| Crystal | Case | Method | Remark | Bond-stretching force constant k between O and its nearest N neighbor [eV/Å²] | Bond-stretching force constant k between O and its nearest Ga neighbor [eV/Å²] | k_stretch(O–Ga) for the 2nd closest Ga atom to O [eV/Å²] | k_stretch(O–N) for the 2nd closest N atom to O [eV/Å²] |
|---|---|---|---|---|---|---|---|
| wurtzite GaN | oxygen interstitial, neutral charge state | r²SCAN | rough, as an atom is too loosely held to be harmonic | 23.4 | 16.2 | 8.1 | 4.1 |